Calculated properties

When the band of the symmetric C-H stretch of CH3 bonded to Si (one mode per cell) at the reacting site after the step SiH3CH3(g) → SiH2CH3* + H* (at the two atoms of one dimer (bare Si and bare Si)) on bare silicon (001) surface with a 2×1 reconstruction (supercell cross-section 2.4 nm²) is calculated with r²SCAN+rVV10 (remark: the product may have lower forms), the harmonic frequency is 3019 cm^-1, the 0→1 transition wavenumber (Morse oscillator estimate) is 2892 cm^-1 and the harmonic band position after H → D exchange is 2167 cm^-1.
We ran rev-vdW-DF2 on the band of the O-H stretch of hydrogen-bonded OH bonded to Si (one mode per cell) at the reacting site after the step Hf-O-H* + HfCl4 → Hf-O-HfCl3* + HCl (earlier: HfCl4 binds at O-H and loses Cl as HCl, then H2O replaces the grafted group's Cl with OH, releasing HCl (three times)) on α-cristobalite SiO2(101) with 4.9 single silanols per nm² (1.6 nm² cell) (remark: such values missed their lab check in r2SCAN+rVV10; the product may have lower forms) and found that its harmonic frequency is 3401 cm^-1.